Computed values

r²SCAN predicts that BaCdGe in P63/mmc has a volume-normalised absorption cross-section of a small spherical particle in water over 400–700 nm of 17 μm²/μm³ and a volume-normalised absorption cross-section of a small spherical particle in water over 700–1350 nm of 3.7 μm²/μm³.

r2SCAN+rVV10 gives AgNO2 in C2 a ⟨V_Bader⟩(Ag) of 18.2 Å^3, a ⟨V_Bader⟩(N) of 8.4 Å^3 and a ⟨V_Bader⟩(O) of 12.1 Å^3.

r2SCAN+rVV10 shifted to the HSE06 gap gives Ca2Mg(NO3)6·12H2O in R-3 a direct optical absorption onset E_onset at 1 μm⁻¹ of 5.83 eV, a theoretical offset of the absorption onset above the band gap of 0.00 eV, a direct optical absorption onset E_onset at 10 μm⁻¹ of 6.75 eV, an optical absorption coefficient for vertical transitions at a wavelength of 589 nm of 0.00 per μm and a η_max of an ideal 0.5 μm thick solar cell (direct transitions only) of 0.0 %.

r2SCAN+rVV10 predicts that Rb2CrSe2 in Ibam has a c-axis hole effective mass of 4.5 m0 and a hole mass along the a-axis of 10 m0.

r2SCAN+U predicts that Fe8O9 in P-1 has a C44 of 68.8 GPa, a C55 of 69.8 GPa, a C66 of 63.0 GPa, a C14 of -3.7 GPa, a C15 of 5.4 GPa and a C16 of 0.9 GPa.

r²SCAN predicts that HfTi2Ga4 in I4/mmm has a bare conduction-electron plasma energy E_p of 3.98 eV, a minimum Drude plasma frequency over polarization directions of 3.34 eV, a lowest plasmon frequency of 16.46 eV, a solar energy absorption of an opaque layer of 48 %, a luminous transmittance of a 10 nm thick film of 25 % and a hyperbolic bandwidth of 0.00 eV.

r²SCAN predicts that NbVFe in Imma has a density of states at the Fermi level of 0.80 per eV per atom.

r²SCAN gives SrMg2In4Al in R-3m a volume-normalised absorption cross-section of a small spherical particle in water over 400–700 nm of 8.4 μm²/μm³ and a volume-normalised absorption cross-section of a small spherical particle in water over 700–1350 nm of 2.1 μm²/μm³.

r2SCAN+U gives MnSnF6 in R-3 a ⟨V_Bader⟩(Mn) of 9.9 Å^3, a ⟨V_Bader⟩(Sn) of 9.3 Å^3 and a ⟨V_Bader⟩(F) of 15.9 Å^3.

r2SCAN+rVV10 predicts that AgInSnSe4 in Imma has an incompressibility of 62 GPa.

r2SCAN+rVV10 gives Rb4Cl3F in Cmmm a volume per atom of 31.7 Å^3/atom.

r²SCAN predicts that NbMnP in Pnma has a C44 of 137 GPa, a C55 of 112 GPa and a C66 of 162 GPa.

r²SCAN gives Sc6RhAu5 in Cmmm a ⟨V_Bader⟩(Sc) of 10.9 Å^3, a ⟨V_Bader⟩(Rh) of 25.1 Å^3 and a ⟨V_Bader⟩(Au) of 27.4 Å^3.

r²SCAN gives Cs2Al2GeSi in P4mm an E_f of -0.18 eV atom⁻¹.

r²SCAN gives FeNiRh2 in I4/mmm an electron occupation of the 3d subshell per iron atom of 6.4, an occupied Fe 3d band centre relative to E_F of -3.65 eV, an electron occupation of the 3d subshell per nickel atom of 8.7, an occupied Ni 3d band centre relative to E_F of -2.22 eV, an electron occupation of the 4d subshell per rhodium atom of 8.4 and an occupied Rh 4d band centre relative to E_F of -2.86 eV.

r²SCAN gives Zr2TaAlB8 in P6/mmm an electron occupation of the 2p subshell per boron atom of 2.6 and an occupied B 2p band centre relative to E_F of -5.61 eV.